Simulation summary

r2SCAN+D3(BJ) run on SrOF (C2/m, no. 12) finished: atomic volume = 15.5 A^3/atom